DFT results

With r2SCAN+rVV10, we obtain for the band of the torsion of OH bonded to Si (mixed with the C-C stretch of CH3 bonded to C; the higher in wavenumber of 2 such; one mode per cell) at the reacting site after the step O-H* + Hf(NEtMe)4 → O-Hf(NEtMe)3* + HNEtMe on a-SiO<sub>2</sub> surface at a coverage of 4.1 OH/nm² (1.5 nm² cell) (remark: such values missed their lab check in r2SCAN+rVV10; one small patch, and a learned potential made the glass; the product may have lower forms) a harmonic wavenumber of 1037 cm-1.

With rev-vdW-DF2, we obtain for the band of the Si-N stretch of NH2 bonded to Si (mixed with the motion of the slab's own bonds; one mode per cell) at the reacting site after the step N-H* + MoO2Cl2 → N-MoO2Cl* + HCl on Si(100)-(2×1) surface made up of H–Si–Si–NH<sub>2</sub> dimers with all NH<sub>2</sub> groups on one side of the row (1.2 nm² cell) (remark: the product may have lower forms) a harmonic wavenumber of 755 cm-1.

Calculations on the band of the symmetric N-H stretch of weakly hydrogen-bonded NH2 bonded to Si (9 modes per cell) on β-Si<sub>3</sub>N<sub>4</sub>(0001) with 6.0 NH<sub>2</sub>/nm² and 6.0 NH/nm² (1.5 nm² cell) with r2SCAN+rVV10 (remark: such values missed their lab check in r2SCAN+rVV10) yield a harmonic wavenumber (intensity-weighted mean) of 3499 cm-1 and a harmonic wavenumber with D in place of H of 2529 cm-1.

Calculations on the band of the Hf-O stretch of OH bonded to two Hf (mixed with the skeletal bend at Hf bonded to three Cl and three O; one mode per cell) at the reacting site before the step O-H* + O-HfCl3* → (O)2HfCl2* + HCl (earlier: HfCl4 binds at O-H and loses Cl as HCl) on hydroxylated m-HfO<sub>2</sub>(-111) with 2.3 terminal and 2.3 bridging OH groups per nm² (1.3 nm² cell) with r2SCAN+rVV10 (remark: such values missed their lab check in r2SCAN+rVV10; less sure, as it couples to atoms that were held) yield a harmonic wavenumber of 438 cm-1 and a harmonic wavenumber with D in place of H of 424 cm-1.